Q: What does r2SCAN+U, with HSE06's ε∞ give for the lithium copper titanium oxide Li2CuTiO4 [C2/m]?
A: The static ε_r is 38.

Task: estimate the r2SCAN meta-GGA result for Ti6PdSr18Ge2O36 [Fmmm].
Answer: static ε_r 44

Task: estimate the r2SCAN meta-GGA result for the titanium tin oxide TiSn3O8 [Cmmm].
Answer: static ε_r 20

Q: What does r2SCANh give for TaON [Pca21]?
A: The static ε_r is 28.

Q: What does r2SCAN meta-GGA give for tungsten trioxide (WO3) [P212121]?
A: The static ε_r is 55.
Experiment gives WO3 (P21/c) a static permittivity of 300.

Task: estimate the HSEsol result for pyrite-type MgTe2 [Pa-3].
Answer: static ε_r 12

Task: estimate the r2SCAN meta-GGA result for Na4CaC3N6 [Im-3m].
Answer: static ε_r 8

Q: What does HSE06 hybrid DFT give for TaCuLi2Te2S2 [Cmm2]?
A: The static ε_r is 5.

Q: What does r2SCAN+U, with HSE06's ε∞ give for ScMo(BO3)2 [R-3]?
A: The static ε_r is 10.

Q: What does r2SCAN meta-GGA give for BaTiO4BF [P63]?
A: The static ε_r is 12.

Q: What does r2SCAN+D4 give for BiAsO3 [P21]?
A: The static ε_r is 16.

Task: estimate the r2SCANh result for SrCaTa2Nb2O12 [P-3].
Answer: static ε_r 18

Q: What does r2SCAN meta-GGA give for Ba2InTaS6 [P21/c]?
A: The static ε_r is 161.

Task: estimate the HSE06 hybrid DFT result for Al4InTl4CsGe5O20 [P-4].
Answer: static ε_r 12

Task: estimate the r2SCAN meta-GGA result for sodium ditungstate (Na2W2O7) [Cmce].
Answer: static ε_r 9
When it is measured, the static permittivity is 8.1 (ceramic, microwave frequency).

Task: estimate the r2SCANh result for PbTiO3 [R3m].
Answer: static ε_r 184
Experimentally, PbTiO3 (P4mm) has a static permittivity of 200 (ceramic, approximate).

Q: What does r2SCANh give for ordered ZnI2.5Cl0.5 [C2]?
A: The static ε_r is 7.

Q: What does r2SCAN, with HSE06's ε∞ give for Gd2Sn2O7 [Fd-3m]?
A: The static ε_r is 18.

Task: estimate the HSE06 hybrid DFT result for Nb2Ti2Zn2MgO12 [R-3].
Answer: static ε_r 29

Task: estimate the r2SCAN meta-GGA result for the calcium tantalum oxide Ca4Ta2O9 [P-3c1].
Answer: static ε_r 12
As measured, Ca4Ta2O9 (phase not stated) has a static permittivity of 22 (ceramic, microwave frequency).

Q: What does r2SCAN, with HSE06's ε∞ give for the barium indium uranium sulfide Ba2InUS6 [P21/c]?
A: The static ε_r is 19.

Q: What does r2SCANh give for Ru2SiO4 [Fd-3m]?
A: The static ε_r is 12.

Task: estimate the r2SCANh result for HgAsP [Pna21].
Answer: static ε_r 15

Task: estimate the r2SCAN meta-GGA result for gallium oxyhydroxide (GaO(OH)) [R3m].
Answer: static ε_r 9